Crystal, System, Functional, Remark, Quadrupole coupling C_Q of ¹¹⁵In [MHz]
amorphous InGaZnO4, "In atom (bonded to 5 O; 3.67 Å from the defect) at an O vacancy holding one H (charge -1; as H on metal; the missing O was bonded to 2 Ga and 1 Zn; nearest metals Zn at 1.6 Å, Ga at 1.8 Å, Ga at 1.9 Å, Zn at 3.2 Å and In at 3.3 Å)", LAK on r2SCAN geometries, "such values missed their lab check, which had only other elements; a learned potential made the glass; it may ionize in a larger cell; metals trap two of the electrons, and in HSE06 such forms are almost never as stable as charge +1", 192